Q: What does r²SCAN give for B3Ba4CaN6 (Im-3m, cubic)?
A: The Ba-site Vzz is -5.61 ×10²¹ V/m², the barium electric field gradient (EFG) asymmetry parameter is 0.00, the magnitude of the Ba quadrupole coupling constant is 32.0 MHz, the highest Ba NQR frequency is 16.0 MHz, the Ca-site Vzz is 0.00 ×10²¹ V/m² and the B-site Vzz is -3.26 ×10²¹ V/m².